First-principles data

When rhombohedral graphite (C) (space group R-3m, No. 166) is calculated with r2SCAN+rVV10, the mean C Bader volume is 8.7 Å^3.